{"compound": "α-cristobalite SiO2(101) with 4.9 single silanols per nm²", "system": "surface O atom (bonded to Si, and to Mo of the adsorbate; 0.4 Å below the adsorbate-free surface's top heavy atom) beside the adsorbed product of the step O-MoCl4* + H2S → O-MoCl3(SH)* + HCl (earlier: MoCl5 binds at O-H and loses Cl as HCl), coverage 0.61 per nm²", "method": "PBEsol ΔSCF on r2SCAN+rVV10 geometries", "remark": "its lab check passed, but had no case like this; the product may have lower forms", "core-level O 1s binding energy (from the vacuum level of the adsorbate-free surface, calibrated to one measured line) [eV]": 538.20, "core-level O 1s binding-energy shift (relative to the substrate's own line) [eV]": 0.26}